r2SCAN meta-GGA predicts that lead hydroxyiodide (Pb(OH)I) [Pnma] has a formation energy of -1.1 eV per atom. r2SCAN meta-GGA predicts that Ga$_{2}$ZrMg [P4/mmm] has a formation energy of -0.5 eV per atom. r2SCAN meta-GGA predicts that ZnLiNaCl$_{4}$ [Pc] has a formation energy of -1.8 eV per atom. r2SCAN+rVV10 gives AlLi$_{2}$TeI$_{3}$ [Cm] a formation energy of -1.0 eV per atom. r2SCAN meta-GGA gives SbSO$_{4}$Cl [P2$_{1}$/m] a formation energy of -1.3 eV per atom. r2SCAN meta-GGA gives Al$_{2}$NiNa [Cmcm] (spin-unpolarized) a formation energy of -0.2 eV per atom. r2SCAN meta-GGA gives Ca2Ge [Pnma] a formation energy of -0.7 eV per atom. r2SCAN meta-GGA gives Zr$_{2}$YH$_{3}$ [P4/nmm] a formation energy of -0.5 eV per atom. optB86b-vdW gives TeSe$_{2}$ [P-3m1] a formation energy of 0.0 eV per atom. r2SCAN meta-GGA gives GaSi$_{2}$As [R3m] a formation energy of -0.2 eV per atom. r2SCAN+rVV10 predicts that NbTe2 [R-3m] has a formation energy of -0.5 eV per atom. DFT (PBEsol) predicts that PtGaGe [F-43m] has a formation energy of -0.5 eV per atom. r2SCAN meta-GGA gives silver aluminate (AgAlO$_{2}$) [I-42d] a formation energy of -2.1 eV per atom. r2SCAN meta-GGA gives ReB2C [C2/m] a formation energy of 0.7 eV per atom. DFT-LDA gives LaGeSi [P-6m2] a formation energy of -0.7 eV per atom. r2SCAN meta-GGA predicts that ScZrBe2C2 [P-6m2] has a formation energy of -0.6 eV per atom.